First-principles data

| compound | symmetry | experiment | functional | remark | energy of formation [eV per atom] |
|---|---|---|---|---|---|
| ScInGaCrO6 | R3, No. 146 | - | r²SCAN | - | -2.50 |
| CuSbTe3 | Cmc2_1, No. 36 | - | GGA-PBEsol | - | 0.00 |
| Cr3W6Ta2 | C2/m, No. 12 | - | HSE06 | - | 0.34 |
| TiTaV2C4 | C2/m, No. 12 | - | GGA-PBEsol | - | -0.66 |
| Hg5Sn3 | P4/mmm, No. 123 | - | r2SCAN-L | doubtful: it includes the strain energy of another functional's geometry | 0.18 |
| Ti10Zn8InGa | I4/mmm | - | GGA-PBEsol | - | -0.24 |
| CsCdAlP2 | C2/m, No. 12 | - | r²SCAN | - | -0.50 |
| InB3P4 | Cm | - | GGA-PBEsol | - | 0.12 |
| MgIn2S3 | P-3m1, No. 164 | - | GGA-PBEsol | - | -0.75 |
| RbAgC2 | P4/mmm, No. 123 | - | GGA-PBEsol | - | 0.44 |
| CuAg6Bi2 | P-62m, No. 189 | - | AM05 | doubtful: it includes the strain energy of another functional's geometry | 0.17 |
| MgCdSe2 | I-42d | - | r²SCAN | - | -1.11 |
| Ag4TiTe4 | I-42m, No. 121 | - | r²SCAN | - | -0.33 |
| Co6RuNi | Pmm2, No. 25 | - | LDA | doubtful: it includes the strain energy of another functional's geometry | 0.09 |
| ordered MoSe0.25Te1.75 | P3m1, No. 156 | - | rev-vdW-DF2 | - | -0.27 |
| Pb2Hg5SeTe6 | R3m, No. 160 | - | r²SCAN | doubtful: it includes the strain energy of another functional's geometry | -0.17 |
| Ru2CuAl | P4/mmm | - | GGA-PBEsol | - | -0.11 |
| W4Ru5Ag | C2/m, No. 12 | - | LDA | doubtful: it includes the strain energy of another functional's geometry | 0.16 |
| TaCo4Al5 | P4/mmm, No. 123 | - | LDA | doubtful: it includes the strain energy of another functional's geometry | -0.59 |
| TaNbSe | P4mm, No. 99 | - | r2SCAN+D3(BJ) | - | -0.58 |
| Zr2Si | I4/mcm | formation enthalpy -50 kcal/mol, or -0.723 eV/atom (CuAl2 type, 298 K) | revTPSS | doubtful: it includes the strain energy of another functional's geometry | -0.88 |
| ZrSe5 | Cmcm, No. 63 | - | LDA | doubtful: it includes the strain energy of another functional's geometry | -0.71 |
| ZrPd2Cu | I4/mmm, No. 139 | - | RPA@r2SCAN | - | -0.64 |
| tetragonal MoGe2 | - | - | r2SCAN+SOC | - | -0.10 |
| ordered HfS0.8Se1.2 | C2/m, No. 12 | - | TPSS | doubtful: it includes the strain energy of another functional's geometry | -1.47 |
| W3Cr3C2N4 | P3m1, No. 156 | - | r²SCAN | - | -0.12 |
| GaAl5P5N | P3m1, No. 156 | - | PET-OMat-S (machine-learned potential) | - | -0.53 |
| Ca2Cd3Cu2 | C2/m, No. 12 | - | r²SCAN | - | -0.22 |
| RhSn2 | Fm-3m, No. 225 | - | GGA-PBEsol | - | -0.45 |
| BaBF5 | Pmn2_1, No. 31 | - | SevenNet-0 (machine-learned potential) | - | -3.36 |
| tetragonal SrCuO2 | - | - | mBEEF | - | -1.92 |
| SnNi4S4 | I-42m, No. 121 | - | HSE06 | - | -0.08 |